As measured, Ga2O3 (β, C2/m) has an electronic permittivity of 3.57 and a refractive index of 1.95 (at 800 nm, approximate, anisotropy very small). We ran PBEsol on Ga2O3 (space group Ia-3) and found that its minimum optical phonon frequency ω$_{min}$ at the Γ point (imaginary modes negative) is 139.3 1/cm, its direction-averaged optical dielectric constant is 4.326, its directionally averaged long-wavelength refractive index is 2.080 and its double refraction (n$_{e}$ − n$_{o}$) is 0.000. We ran PET-OMat-S (machine-learned potential) on tetragonal Ta$_{2}$Rh intermetallic (space group I4/mcm) (remark: without LO-TO splitting) and found that its highest-frequency Γ mode without LO–TO splitting is 306 1/cm. We ran PBEsol on monoclinic Rb$_{2}$InLuS$_{4}$ (rubidium indium lutetium sulfide) (space group P2/m) and found that its volume is 25.1 Å³/atom. We ran LDA on monoclinic Rb$_{2}$YScSe$_{4}$ (rubidium yttrium scandium selenide) (space group P2/m) and found that its volume is 27.2 Å³/atom. We ran HSEsol+SOC on LaYInGe (space group Amm2) and found that its average DOS within approximately ±0.4 eV of the Fermi level is 0.575 states/eV per atom. When tetragonal Sc$_{2}$FeRu intermetallic (space group P4/mmm) is calculated with MS0, the average DOS within approximately ±0.4 eV of the Fermi level is 0.607 states/eV per atom, the spin polarisation in the vicinity of the Fermi level is -13.88 % and the maximum local spin moment is 1.040 μ_B. When B5AlAs2Sb4 (space group P3m1) is calculated with revTPSS (remark: doubtful: it includes the strain energy of another functional's geometry), the heat of formation is 0.35 eV/atom. When monoclinic CsAgO$_{2}$ (cesium silver oxide) (space group C2/c) (in the unit cell of RbAgO$_{2}$) is calculated with r2SCAN, the calculated bandgap is 1.54 eV.